According to r²SCAN + Landauer transport, C at the (114)[1-10] Σ9 STGB of fcc Cu (interstitial, 0.92 solute atoms/nm²) (remark: this method missed its lab check on pure metals' clean boundaries; a lower structure may exist; may not be converged) has a solute-induced increase in specific grain boundary resistance of 0.111 fΩ m², an ASR (area-specific resistance) of 0.229 fΩ m², a 1 − T̄ (T̄ = mean electron transmission probability) of 20.6 % and an area-normalized Landauer conductance of 0.8987 ×10¹⁵ S/m². At the LAK + Landauer transport level, interstitial O impurity in the Σ23 (5 -14 3)/(-5 -13 6) asymmetric boundary of bcc Mo, misorientation angle 40.5° (86 sites prescreened with a machine-learned potential, this one at rank 82 from the most stable, 0.66 solute atoms per square nanometre) (remark: the same calculation in r2SCAN missed its lab check on pure metals' clean boundaries) shows a solute-induced increase in specific grain boundary resistance of 0.093 fΩ m², an ASR (area-specific resistance) of 1.07 fΩ m², a mean electron reflection probability for incidence from the (5 -14 3) grain of 56.0 %, a mean electron reflection probability for incidence from the (-5 -13 6) grain of 55.2 % and an area-normalized Landauer conductance of 0.5204 ×10¹⁵ S/m². According to PBEsol + Landauer transport, the N atom occupying a grain-boundary interstice in hcp Ru, asymmetric 70° boundary, (10 -6 -4 1)/(8 -6 -2 -9) (130 sites prescreened with a machine-learned potential, this one at rank 2 from the most stable, 0.99 solute atoms per square nanometre) (remark: the same calculation in r2SCAN missed its lab check on pure metals' clean boundaries) has a solute-induced increase in specific grain boundary resistance of 0.007 fΩ m², an ASR (area-specific resistance) of 0.770 fΩ m², a mean electron reflection probability for incidence from the (10 -6 -4 1) grain of 51.8 %, a mean electron reflection probability for incidence from the (8 -6 -2 -9) grain of 57.6 % and an area-normalized Landauer conductance of 0.7111 ×10¹⁵ S/m².